At the PET-OMAD-S (machine-learned potential) level, MoGeO4 [I-4m2] shows an average volume per atom of 11.8 Å3/atom.